Calculated properties

We ran optB88-vdW//rev-vdW-DF2 on adsorbed AlCl3 on the Al-terminated γ-phase TiAl(110) slab with a preadsorbed Cl coverage of 8.8 nm⁻² (1.37 nm² cell) (remark: the same calculation in rev-vdW-DF2 missed its lab check on clean surfaces; the surface itself rearranges; the layer rearranges into a higher form than its reference, and a lower one may exist; an adsorbed state may be short-lived; the layer has a lower arrangement that the search missed; the search may have missed a lower arrangement of the layer; may include a further rebuilding of the surface; the layer is metastable) and found that its adsorbate binding energy (negative = attractive) is -0.61 eV and its adsorption energy penalty vs. the clean surface (positive = weaker binding) is 1.39 eV.

We ran rev-vdW-DF2 on PH3 adsorbed on bare Ni(100) (coverage 1.04 per nm², intact) (remark: at best metastable, as a reacted form is lower in r2SCAN+rVV10) and found that its min. d(P–Ni), adsorbate P to surface Ni is 2.12 Å.

We ran DD-PBE0 on HSE06 geometries on a Ta atom occupying a Hf lattice site paired with a Zr atom occupying a Hf lattice site (Ta(Hf)–Zr(Hf)) in ferroelectric orthorhombic hafnium dioxide (charge -1, spin 1, about C1 symmetry, nucleus: Zr with 7 O at 2.06 to 2.32 Å, part of the defect, 3.34 Å from the atom with the most spin) (remark: hardly checked against measurements for such a metal; the isotropic part is numerically unsure by about 3 MHz; the electron may be partly the host's own; the isotropic part lacks core polarization) and found that its isotropic ⁹¹Zr HFCC is 6.63 MHz.

We ran r2SCAN+rVV10 on the band of the bend of CH bonded to two C and N (mixed with the rock of CH3 bonded to C; C-C stretch of CH3 bonded to C; the lower in wavenumber of 2 such; 2 modes per cell) at the reacting site after the step SiH3(NiPr2) → SiH3* + NiPr2* on Mo(110) with no preadsorbed species (1.1 nm² cell) (remark: not checked against measurements; the product may have lower forms) and found that its IR band intensity per simulation cell (electric field along the surface normal) is 0.1 km/mol.

When a stepped Rh(100) surface with a single Mg adatom at a close-packed step is calculated with transition-state theory on RPBE with PBEsol's prefactor (remark: the same calculation in r2SCAN+rVV10 missed its lab check on barriers), the step-down hop rate per path at 25 °C is 0.054 s⁻¹, the step-down hop rate per path at 100 °C is 35 s⁻¹, the step-down hop rate per path at 250 °C is 57000 s⁻¹ and the step-down hop rate per path at 400 °C is 3.5e+06 s⁻¹.

When a Tc atom occupying a Si lattice site (Tc(Si)) in zinc-blende Si0.5Ge0.5 (an ordered alloy, in its lowest form at each charge) is calculated with HSE06 (remark: not checked against measurements), the transition level ε(0/+1) measured from the VBM is 0.04 eV, the d(E_T − E_V)/dp, +1/0 level is -13 meV/GPa and the pressure coefficient of the (+1/0) transition level relative to the conduction band, as depth below the CBM is -5 meV/GPa.

When a Sn atom occupying a Ga lattice site paired with interstitial O (Sn(Ga)–O(i)) in β-gallia [No. 12] (charge 0, spin 1/2, on the Ga site with 6 O at a mean 2.00 Å, about C1 symmetry, nucleus: Sn with 7 O at 2.04 to 2.20 Å, part of the defect, 2.2 Å from the atom with the most spin) is calculated with PBEsol on HSE06 geometries (remark: this charge is never the stable one), the spin-up minus spin-down electron count in the atom's Voronoi cell is -0.005 electrons.

We ran PBEsol ΔSCF on r2SCAN+rVV10 geometries on a surface O atom (bonded to 3 Ru, and to Al of the adsorbate; 0.1 Å above the adsorbate-free surface's top heavy atom) beside intact adsorbed AlMeCl2 on Ru(0001), with a quarter layer of O in hcp hollows (2×2) (coverage 0.99 per nm²) (remark: its lab check passed, but had no case like this) and found that its O 1s core-level binding energy relative to E_F (calibrated against one experimental peak) is 531.06 eV.

When a Ta atom (in C8H19N2Ta; bonded to 2 N, and to 3 O of the surface) of the adsorbed product of the step O-H* + O-Ta(NtBu)(NEt2)2* → (O)2Ta(NtBu)(NEt2)* + HNEt2 (earlier: Ta(NtBu)(NEt2)3 binds at O-H and loses NEt2 as HNEt2) on am-InGaZnO4 with a surface OH concentration of 6.9 per nm² (coverage 0.86 per nm²) is calculated with PBEsol ΔSCF on r2SCAN+rVV10 geometries (remark: not checked against measurements; one small patch, and a learned potential made the glass; the surface is metastable, as it has a lower form; the product may have lower forms; less sure for a transition metal in a compound), the core-level Ta 4f7/2 binding-energy shift (relative to Ta bonded to 4 N in gaseous Ta(NtBu)(NEt2)3) is -0.09 eV.

When Ag on Ga's site in wurtzite GaN [P63mc] (charge -1, spin 1/2, about C3v symmetry, nucleus: Ga with 4 N at 1.95 to 1.96 Å, 7.3 Å from the atom with the most spin) is calculated with r2SCAN on HSE06 geometries, the e²qQ/h for ⁶⁹Ga is -0.38 MHz and the spin-up minus spin-down electron count in the atom's Voronoi cell is 0.002 electrons.

When gaseous PH(iPr) (name: hydrido(isopropyl)phosphorus) is calculated with G0W0@ωB97X-D3(BJ)//ωB97X-D3(BJ) (remark: not checked against measurements), the binding energy of occupied level 7, counted from the highest, with levels of like energy grouped is 14.0 eV, the binding energy of occupied level 8, counted from the highest, with levels of like energy grouped is 14.5 eV, the binding energy of occupied level 9, counted from the highest, with levels of like energy grouped is 15.1 eV, the binding energy of occupied level 10, counted from the highest, with levels of like energy grouped is 15.8 eV, the binding energy of occupied level 11, counted from the highest, with levels of like energy grouped is 18.2 eV and the binding energy of occupied level 12, counted from the highest, with levels of like energy grouped is 18.6 eV.

We ran LAK on r2SCAN geometries on a Ga atom (bonded to 4 O at 1.83 to 1.91 Å) in amorphous indium-gallium oxide (1:1 In:Ga) (defect-free, quenched sample 5) (remark: such values missed their lab check; a learned potential made the glass) and found that its ⁷¹Ga quadrupolar coupling constant C_Q is 15.1 MHz.

When the etch step (*N)2(*NH)SiF + HF(g) + H2O(g) → (*N)(*NH)SiF2 + *NH + H2O(g) (HF breaking the Si-N back bond (to *N), with H2O as the proton's relay) on β-Si3N4(0001) terminated with 6.0 NH2/nm² and 6.0 NH/nm² (1.50 nm² cell) is calculated with HSE06-D3(BJ)//r2SCAN+rVV10 (remark: not checked against measurements; a better way to the gas may need less), the product desorption energy is 0.44 eV.

We ran harmonic transition-state theory on rev-vdW-DF2 on the reaction IrO(EtCp)* → Ir(EtCp)* + O* on Ir(100) (remark: this method missed its lab check on barriers) and found that its log10 of the site-normalized backward rate constant in s⁻¹ at unit coverages, 300 °C is 3.8.

We ran HSE06-D3(BJ)//r2SCAN+rVV10 on the etch step (*Si)3Si(OH) + H2O(g) → (*Si)2Si(OH)2 + *SiH (H2O breaking the Si-Si back bond) on Si(111), with one OH on each top Si atom (1.15 nm² cell) (remark: r2SCAN+rVV10 missed its lab check on barriers) and found that its activation barrier relative to the adsorbed reactants is 2.02 eV, its TS energy relative to isolated reactants is 1.22 eV and its activation energy of the reverse reaction is 1.54 eV.

When an O atom (bonded to 1 Ga and 3 Zn at 1.88 to 2.08 Å) (the lower in coupling of 2 such) in amorphous gallium-zinc oxide (1:5 Ga:Zn) (defect-free, quenched sample 5) is calculated with LAK on r2SCAN geometries (remark: such values missed their lab check; a learned potential made the glass), the NQCC C_Q for ¹⁷O is -2.27 MHz.

When Al(C2H5)3 adsorbed on Al-terminated RuAl(100) precovered with 5.6 Cl per nm² (1.07 nm² cell) is calculated with optB88-vdW//rev-vdW-DF2 (remark: the same calculation in rev-vdW-DF2 missed its lab check on clean surfaces; the search may have missed a lower arrangement of the layer; it binds differently on the clean surface), the adsorption energy penalty vs. the clean surface (positive = weaker binding) is -0.24 eV.

We ran PBEsol on r2SCAN geometries on Be diffusion via vacancies in nickel monoaluminide (NiAl) [No. 221] (on Ni's site, paired with a vacancy of Ni) (remark: not checked against measurements) and found that its impurity–vacancy binding energy (positive if attractive) is 0.02 eV.

We ran HSE06 on a La atom occupying a Hf lattice site paired with a Si atom occupying a Hf lattice site (La(Hf)–Si(Hf)) in ordered Hf0.5Zr0.5O2 [No. 7] (polar orthorhombic phase, Hf and Zr in alternate (001) planes, charge 0, spin 1/2, about C1 symmetry, nucleus: Zr with 7 O at 2.05 to 2.26 Å, 2.26 Å from the atom with the most spin) (remark: a lower, rearranged state exists; the isotropic part is numerically unsure by about 3 MHz; the isotropic part lacks core polarization) and found that its isotropic ⁹¹Zr HFCC is 11.7 MHz.

When an As atom occupying a Si lattice site paired with a Cl atom occupying a C lattice site (As(Si)–Cl(C)) in 4H-carborundum (on the hexagonal site of C and the hexagonal site of Si, net spin 1 μB at charge +1 and 0 μB at charge 0) is calculated with r2SCAN (remark: depends on the cell's size; such values missed their lab check), the spectral width of the emission at T = 0 K (h⁺ capture, initial q = 0) is 0.45 eV.

When an O atom (neighbours Zn at 1.96 Å (which has 4 O), In at 2.06 Å (5 O), In at 2.10 Å (5 O); 2.63 Å from the defect) at an O vacancy (charge 0; the missing O was bonded to 2 Ga and 1 Zn; nearest metals Ga at 1.5 Å, Zn at 1.8 Å, In at 2.5 Å, Ga at 3.0 Å and Zn at 3.2 Å) in In-Ga-Zn oxide (amorphous, 2:3:1 metal atomic ratio) is calculated with LAK with a full core hole on r2SCAN geometries (remark: such values missed their lab check; a learned potential made the glass), the change in oxygen K-edge X-ray absorption onset energy from that of the same atom without the defect is -0.83 eV and the centre-of-gravity shift of the O K-edge absorption spectrum with respect to the same atom in the defect-free cell is -0.13 eV.

When Si2Cl6 on Co/Si-terminated CoSi(100) with 0.6 iPr-dad nm⁻² preadsorbed (1.56 nm² cell, iPr-dad: 1,4-diisopropyl-1,4-diazabutadiene) is calculated with rev-vdW-DF2 (remark: an adsorbed state may be short-lived), the Bader net charge Q_ads is -0.78 e, the ΔWF on adsorption is 0.51 eV and the harmonic ν_max of the adsorbate is 536 cm^-1.

We ran LDA on the polar Pca2₁ phase of HfO2 with 6.25 cat.% Mg and 6.25 cat.% W (stress-free, one quasi-random Hf28Mg2W2O64 cell, uniform polarization reversal through the tetragonal structure) (remark: not checked against measurements; the tetragonal structure is distorted) and found that its transition-state energy for polarization switching, relative to the initial polar state is 63.2 meV per formula unit, its reaction energy of polarization switching, E_final − E_initial, without dopant rearrangement is -3.5 meV per formula unit and its P_s along c (ΔP/2) is 56.6 μC/cm².

We ran HSE06 ΔSCF on r2SCAN+rVV10 geometries on a C atom (in C3H8O2V; bonded to H, O and 2 C) of the adsorbed product of the step O-VO(OiPr)2* → O-VHO(OiPr)* + Me2C=O (earlier: VO(OiPr)3 binds at O-H and loses OiPr as iPrOH) on α-cristobalite SiO2(101) with 4.9 single silanols per nm² (coverage 0.61 per nm²) (remark: its lab check passed, but had no case like this; the product may have lower forms) and found that its C 1s core-level binding energy (CLBE, from the surface's pre-adsorption vacuum level, aligned to one measured peak) is 292.25 eV.